DFT results

Formula; System; Functional; Remark; Δz above the uppermost heavy atom of the adsorbate-free surface [Å]
hydroxyl-covered monoclinic HfO2(-111) with OH densities of 2.3 nm⁻² (terminal) and 2.3 nm⁻² (bridging); "N atom (in C12H30N4W; bonded to 2 C and W, and to Hf of the surface; N-C 1.47 Å, N-W 2.14 Å, N-surface Hf 2.43 Å) of reacted W(NtBu)2(NMe2)2 (turned into C12H31N4OW (with OH from the slab, on Hf and O)), at a coverage of 0.57/nm²"; r2SCAN+rVV10; other products may be lower; 0.4
bare AlN (10-10) substrate; "F atom (bonded to C; F-C 1.34 Å; one of 6 alike) of intact adsorbed octafluorocyclobutane, at a coverage of 1.08/nm²"; r2SCAN+rVV10; -; 5.3
pristine (0001) facet of β-phase Si3N4; "F atom (bonded to Si of the surface; F-surface Si 1.61 Å) of reacted CF4 (split into CF2 (on N) and 2 × F (on Si)), at a coverage of 0.67/nm²"; r2SCAN+rVV10; "the surface is metastable, as it has a lower form; other products may be lower"; -0.5